Computed values

| formula | space group | method | result |
|---|---|---|---|
| lanthanum silver oxide (La2Ag2O5) | Pbam, no. 55 | r²SCAN | mass density 7.48 g/cm³; energy above the convex hull of competing phases 158 meV/atom; energy of cohesion 5.10 eV atom⁻¹; DOS at EF 0.30 per eV per atom |
| CrOF | Pmmn | r2SCAN+rVV10 | mass density 4.51 g/cm³; energy of cohesion 5.22 eV atom⁻¹ |
| lithium magnesium phosphide (Li4MgP2) | R-3m, no. 166 | r²SCAN | mass density 1.81 g/cm³; energy above the convex hull of competing phases 76 meV/atom; energy of cohesion 2.88 eV atom⁻¹ |
| Al3Cr3P2Te6 | R-3m | r²SCAN | mass density 5.16 g/cm³; energy of cohesion 3.38 eV atom⁻¹ |
| manganese iron selenide (MnFe2Se4) | P222, no. 16 | r²SCAN | mass density 4.40 g/cm³; energy of cohesion 3.77 eV atom⁻¹ |
| CuFe2F8 | C2/m | r2SCAN+U | mass density 3.82 g/cm³; energy above the convex hull of competing phases 68 meV/atom |
| RbAu(IO3)4 | C2, no. 5 | r2SCAN+rVV10 | mass density 5.72 g/cm³; energy above the convex hull of competing phases -24 meV/atom; energy of cohesion 2.99 eV atom⁻¹ |
| Tm3InB | Pm-3m | r²SCAN | mass density 8.71 g/cm³; DOS at EF 0.912 per eV per atom |